HSE06 hybrid DFT predicts that Sn2PtEuSi (I4mm, tetragonal) has a frequency of the lowest Γ-point optical mode (negative values denote imaginary frequencies) of 71.43 cm^-1.
DFT (PBEsol) predicts that Cu2ZnSnS2Te2 (Fmm2) (at 4 GPa) has a calculated E_gap of 0.0 eV.
HISS predicts that LaZnSi (P4/nmm) (on the lattice of LaZnAl) has a calculated E_gap of 0.0 eV.
r2SCAN meta-GGA predicts that Ga2Ti2La (I4/mmm, tetragonal) has a mass per unit volume of 5.797 g/cm3, an avg. NN distance r_NN of 2.785 angstrom, a length of lattice vector a of 4.192 angstrom, a c of 12.19 angstrom and a mean distance between the titanium site and the 8 closest atoms of 2.844 angstrom.